Calculated properties

Task: estimate the r2SCAN meta-GGA result for Ba2CdSi2O7 (space group P-421m).
Answer: electric field gradient (EFG) Vzz at silicon nuclei 3.39 ×10²¹ V/m² and ηQ(Si) 0.89

Q: What does r2SCAN meta-GGA give for M-ytterbium tantalate?
A: The electric field gradient (EFG) Vzz at tantalum nuclei is -24.9 ×10²¹ V/m², the ηQ(Ta) is 0.22, the Ta NQCC (absolute value) is 1910 MHz and the maximum tantalum nuclear quadrupole resonance (NQR) frequency is 407 MHz.

Q: What does r²SCAN+rVV10 give for C10H8BrNO2 (space group P-1)?
A: The electric field gradient (EFG) Vzz at nitrogen nuclei is -6.53 ×10²¹ V/m², the ηQ(N) is 0.16, the N NQCC (absolute value) is 3.23 MHz, the maximum nitrogen nuclear quadrupole resonance (NQR) frequency is 2.55 MHz, the electric field gradient (EFG) Vzz at bromine nuclei is 71.1 ×10²¹ V/m² and the ηQ(Br) is 0.04.

Q: What does r2SCAN meta-GGA give for Ca2Rh3IrGe4 (space group P-4m2)?
A: The electric field gradient (EFG) Vzz at calcium nuclei is -2.11 ×10²¹ V/m², the ηQ(Ca) is 0.11, the Ca NQCC (absolute value) is 2.08 MHz and the maximum calcium nuclear quadrupole resonance (NQR) frequency is 0.445 MHz.